formula & space group & system & theory & result \\
\hline
HgMgO4P & P-1, triclinic & - & the Bethe-Salpeter equation (on r²SCAN's bands) & BSE-calculated electron–hole binding energy of the lowest-lying spin-singlet exciton 1.112 eV; energy of the first bright exciton relative to the lowest singlet exciton 0.000 meV; energy difference ΔE between the first non-dark singlet state and the lowest singlet state 0.000 meV; total oscillator strength per unit volume of the lowest-energy bright exciton 3.09 per nm³; oscillator strength of the first bright exciton along its strongest polarization direction 9.3 per nm³; exciton singlet–triplet splitting 573.5 meV \\
Cs2H(SH) & P4mm & - & the Bethe-Salpeter equation (on r²SCAN's bands) & BSE-calculated electron–hole binding energy of the lowest-lying spin-singlet exciton 0.700 eV; energy of the first bright exciton relative to the lowest singlet exciton 15 meV; energy difference ΔE between the first non-dark singlet state and the lowest singlet state 0.000 meV; total oscillator strength per unit volume of the lowest-energy bright exciton 3.60 per nm³; oscillator strength of the first bright exciton along its strongest polarization direction 10.8 per nm³; exciton singlet–triplet splitting 515.6 meV \\
KSrGeF7 & C2 & gap: G0W0 & the Bethe-Salpeter equation (on r²SCAN's bands) & BSE-calculated electron–hole binding energy of the lowest-lying spin-singlet exciton 1.742 eV; energy of the first bright exciton relative to the lowest singlet exciton 363 meV; energy difference ΔE between the first non-dark singlet state and the lowest singlet state 60 meV; total oscillator strength per unit volume of the lowest-energy bright exciton 0.13 per nm³; oscillator strength of the first bright exciton along its strongest polarization direction 0.4 per nm³; exciton singlet–triplet splitting 278.3 meV \\
MoO3·H2O & P-1, triclinic & - & the Bethe-Salpeter equation (on r²SCAN's bands) & BSE-calculated electron–hole binding energy of the lowest-lying spin-singlet exciton 1.964 eV; energy of the first bright exciton relative to the lowest singlet exciton 963 meV; energy difference ΔE between the first non-dark singlet state and the lowest singlet state 112 meV; exciton singlet–triplet splitting 266.0 meV \\
Br3CsPd & Immm, orthorhombic & - & the Bethe-Salpeter equation (on r²SCAN's bands) & BSE-calculated electron–hole binding energy of the lowest-lying spin-singlet exciton 1.625 eV; exciton singlet–triplet splitting 512.7 meV \\
Cl5Cs2InZn & I4/mcm, tetragonal & - & the Bethe-Salpeter equation (on r²SCAN's bands) & BSE-calculated electron–hole binding energy of the lowest-lying spin-singlet exciton 1.109 eV; energy of the first bright exciton relative to the lowest singlet exciton 0.000 meV; total oscillator strength per unit volume of the lowest-energy bright exciton 3.11 per nm³; oscillator strength of the first bright exciton along its strongest polarization direction 9.3 per nm³; exciton singlet–triplet splitting 936.9 meV \\
C4H4O2N4 & Fmmm & - & the Bethe-Salpeter equation (on r²SCAN's bands) & BSE-calculated electron–hole binding energy of the lowest-lying spin-singlet exciton 1.230 eV; ΔEST 1232.2 meV \\
C2KN3 & Cmcm, orthorhombic & - & the Bethe-Salpeter equation (on r²SCAN's bands) & BSE-calculated electron–hole binding energy of the lowest-lying spin-singlet exciton 1.477 eV; energy of the first bright exciton relative to the lowest singlet exciton 0.000 meV; total oscillator strength per unit volume of the lowest-energy bright exciton 6.65 per nm³; oscillator strength of the first bright exciton along its strongest polarization direction 19.9 per nm³; exciton singlet–triplet splitting 671.2 meV \\
Cs3H3S2 & C2, monoclinic & - & the Bethe-Salpeter equation (on r²SCAN's bands) & BSE-calculated electron–hole binding energy of the lowest-lying spin-singlet exciton 1.029 eV; energy of the first bright exciton relative to the lowest singlet exciton 0.000 meV; energy difference ΔE between the first non-dark singlet state and the lowest singlet state 0.000 meV; total oscillator strength per unit volume of the lowest-energy bright exciton 1.36 per nm³; oscillator strength of the first bright exciton along its strongest polarization direction 4.1 per nm³; exciton singlet–triplet splitting 464.2 meV \\
Ag2GeF6 & P-31m & - & the Bethe-Salpeter equation (on r²SCAN's bands) & BSE-calculated electron–hole binding energy of the lowest-lying spin-singlet exciton 1.381 eV; energy of the first bright exciton relative to the lowest singlet exciton 1135 meV; exciton singlet–triplet splitting 359.7 meV \\
Ag2Cl6Zr & P-31m, trigonal & - & the Bethe-Salpeter equation (on r²SCAN's bands) & BSE-calculated electron–hole binding energy of the lowest-lying spin-singlet exciton 0.649 eV; energy of the first bright exciton relative to the lowest singlet exciton 96 meV; total oscillator strength per unit volume of the lowest-energy bright exciton 0.73 per nm³; exciton singlet–triplet splitting 58.5 meV \\
WSBr4 & I4 & gap: HSE06 & the Bethe-Salpeter equation (on r²SCAN's bands) & BSE-calculated electron–hole binding energy of the lowest-lying spin-singlet exciton 1.138 eV; energy of the first bright exciton relative to the lowest singlet exciton 501 meV; total oscillator strength per unit volume of the lowest-energy bright exciton 1.64 per nm³; oscillator strength of the first bright exciton along its strongest polarization direction 2.5 per nm³; exciton singlet–triplet splitting 634.5 meV \\